DFT results

1. germanium, substitutional I atom, Δμ_i = 0 for all elements, relative to the elemental phases: r2SCAN with HSE06 band edges (remark: an unsure finite-size correction; not checked against measurements) E_form (E_F at midgap) 3.54 eV, stable charge state q at midgap E_F 1 e
2. 3C-silicon carbide, Te dopant on a C site, Δμ_i = 0 for all elements, relative to the elemental phases: rev-vdW-DF2 with HSE06 band edges (remark: not converged with the cell's size; an unsure finite-size correction; not checked against measurements) E_form (E_F at midgap) 5.94 eV, stable charge state q at midgap E_F 2 e
3. C in Fd-3m, interstitial N, with the pure elements as reservoirs: rev-vdW-DF2 with HSE06 band edges (remark: a lower state may be missing; not checked against measurements) E_form (E_F at midgap) 9.77 eV, stable charge state q at midgap E_F 0.00 e
4. gallium(III) nitride, Co in an interstitial position, Δμ_i = 0 for all elements, relative to the elemental phases: r2SCAN with HSE06 band edges (remark: a lower state may be missing; not checked against measurements) E_form (E_F at midgap) 4.20 eV, stable charge state q at midgap E_F 1 e